PBEsol on HSE06 geometries run on zinc blende gallium monoarsenide, gallium vacancy paired with silicon at the gallium position, charge -1, spin 1/2, about C1 symmetry, nucleus: As with 4 Ga at 2.46 to 2.50 Å, 4.08 Å from the atom with the most spin finished: quadrupole coupling constant e²qQ/h of ⁷⁵As = 13.5 MHz, net unpaired spin inside the atomic Voronoi polyhedron = 0.041 electrons